r2SCAN run on tetragonal Ga2Pd5LaCa in P4/mmm, no. 123 finished: quadrupole coupling size (La) = 19.1 MHz, highest NQR line (La) = 4.09 MHz, field gradient Vzz (Ga) = -0.74 ×10²¹ V/m², field gradient's asymmetry (Ga) = 0.00, quadrupole coupling size (Ga) = 3.04 MHz, highest NQR line (Ga) = 1.52 MHz